{"compound": "MgNi2O4", "space_group": "Pmma", "system": "(012) face", "method": "PET-MAD, on structures that it relaxed and DFT didn't", "remark": "on (012), C next to Ni, H to Ni and O", "barrier to splitting gaseous CH4 by a learned potential, which relaxed the structures [eV]": 0.48, "barrier to splitting adsorbed CH4 by a learned potential, which relaxed the structures [eV]": 0.67, "transition-state energy for splitting CH4 by a learned potential, which relaxed the structures [eV]": 0.48}
{"compound": "Ca4Mg2Sb2S3", "space_group": "P-3m1", "method": "r2SCAN+rVV10", "volume [Å³ per atom]": 25.3}
{"compound": "Ca5Ir2ICl", "space_group": "Aea2", "method": "DFT (r2SCAN)", "bulk modulus [GPa]": 25}
{"compound": "Ti9Zn6Sn2N6", "space_group": "P-1", "method": "DFT (r2SCAN)", "bulk modulus [GPa]": 88}
{"compound": "LaTaO4", "space_group": "C2/c", "method": "DFT (r2SCAN)", "shear modulus [GPa]": 60, "Young's modulus [GPa]": 156}
{"compound": "Ta4Co8Ga3Al", "space_group": "P4/mmm", "method": "DFT (r2SCAN)", "formation energy [eV per atom]": -0.40}
{"compound": "La9Ni5O19", "space_group": "Fmm2", "method": "hybrid DFT (HSE06)", "remark": "the magnetic order is undecided", "largest atomic moment [μB]": 1.64, "magnetisation [T]": 0.02}
{"compound": "NiHf11O24", "space_group": "P-1", "method": "DFT (r2SCAN)", "formation energy [eV per atom]": -3.51}
{"compound": "Ag2SiSe3", "space_group": "Cmc21", "method": "hybrid DFT (HSE06)", "calculated least direct gap [eV]": 1.80, "calculated band gap with spin-orbit coupling [eV]": 1.48}
{"compound": "GaSbTe", "space_group": "Pbam", "method": "r2SCAN+D4", "barrier to sliding [meV/Å²]": 3.27, "barrier to sliding, at the harder gap if there are two [meV/Å²]": 3.27}
{"compound": "Cs2HgSiTe4", "space_group": "C2", "method": "hybrid DFT (HSE06)", "calculated band gap [eV]": 1.97}
{"compound": "K6Ir2O9", "space_group": "P21/c", "method": "DFT (r2SCAN)", "volume [Å³ per atom]": 17.6}
{"compound": "Sr3Pd3AlH12", "space_group": "R-3m", "method": "DFT (r2SCAN)", "bulk modulus [GPa]": 77}
{"compound": "TlInBr3", "space_group": "P21/c", "system": "(011) face", "method": "r2SCAN+rVV10", "semilocal electron affinity [eV]": 3.38, "semilocal ionisation energy [eV]": 6.45}
{"compound": "ordered Ga0.5Al1.5O3", "space_group": "C2/m", "method": "DFT (r2SCAN)", "volume [Å³ per atom]": 9.6}
{"compound": "Ta2FeNiGe2", "space_group": "Pmn21", "system": "(120) face", "method": "RPBE", "remark": "on (120), next to Fe, Ni and Ta", "barrier to splitting gaseous N2 in RPBE [eV]": 1.17, "barrier to splitting adsorbed N2 in RPBE [eV]": 1.53, "transition-state energy for splitting N2 in RPBE [eV]": 1.17, "energy of N2's fragments side by side in RPBE [eV]": 0.51}